DFT results

According to r2SCAN meta-GGA, CeGd₃S₆ (space group P2₁/m) has a magnetization M of 0.00 μ_B/atom.
At the r2SCAN meta-GGA level, Sc₂CSe (space group P6₃/mmc) shows a wavelength of the dip in reflectivity of 400 nm and a reflectivity at the bottom of the spectral dip of 28 %.
At the r²SCAN+rVV10 shifted to the HSE06 gap level, Ca₅Al₂Sb₆ (space group Pbam) shows a n(0) of 3.41, an electronic part of the relative permittivity (εel) of 11.6, a refractive index at a wavelength of 589 nm of 3.96, a long-wavelength birefringence of 0.369, a double refraction for 589 nm light of 0.050 and an energy at which direct absorption first reaches 1 per micrometre of 1.07 eV.
According to r2SCAN meta-GGA, Rh₂Cd₅ (space group Pbam) has an ε′(633 nm) of -0.57 and an Im(ε) at 633 nm of 13.
At the r2SCAN meta-GGA level, Ir₂NbGa (space group I4/mmm) shows a theoretical energy band gap of 0.00 eV.
At the r2SCAN meta-GGA level, La₃MgAl₂O₉ (space group P3̄m1) shows a magnesium electric field gradient (Vzz) of -0.20 ×10²¹ V/m², an EFG asymmetry parameter η at the Mg site of 0.00, a Mg NQCC (absolute value) of 0.940 MHz, a maximum magnesium nuclear quadrupole resonance (NQR) frequency of 0.282 MHz and an aluminum electric field gradient (Vzz) of 0.01 ×10²¹ V/m².
At the r²SCAN+rVV10 level, SnP₂O₆ (space group P2₁/c) shows an average QTAIM charge of Sn of 1.59 e, an average QTAIM charge of P of 3.87 e and an average QTAIM charge of O of -1.56 e.
According to r²SCAN+U, Fe₃B₇O₁₃I (space group R3c) has a Fe 3d orbital occupancy per atom of 6.2, a Fe 3d-band center vs. VBM (occupied states) of -3.30 eV, a B 2p orbital occupancy per atom of 1.1, a B 2p-band center vs. VBM (occupied states) of -6.90 eV, an O 2p orbital occupancy per atom of 5.0 and an O 2p-band center vs. VBM (occupied states) of -4.70 eV.
At the r2SCAN meta-GGA level, SrHfS3 (space group Pmc21) shows a conduction-band density-of-states effective mass of 0.82 m_0, a conduction band effective density of states Nc at 300 K of 1.9e+19 per cm³, an energy difference between the first and second conduction bands of 0.00 eV, a valence-band hole effective mass of 0.57 m_0, a hole density-of-states effective mass of 1.7 m_0 and an effective valence band density of states (300 K) of 5.6e+19 per cm³.
At the r2SCAN meta-GGA level, VCrGa (space group I4mm) (remark: may be wrong, to judge by measurements) shows a Curie transition temperature of 2110 K, a TMF of 3090 K, a ΘCW of -4760 K and an energy span of the magnon dispersion of 911 meV.
According to r²SCAN+U, Cs₂RbCrO₄ (space group C2) has a theoretical minimum direct band gap of 0.67 eV.
According to r2SCAN meta-GGA, SrS₃O₉ (space group P2₁) has a strontium electric field gradient (Vzz) of 3.72 ×10²¹ V/m², an EFG asymmetry parameter η at the Sr site of 0.73, a Sr NQCC (absolute value) of 27.4 MHz and a maximum strontium nuclear quadrupole resonance (NQR) frequency of 4.37 MHz.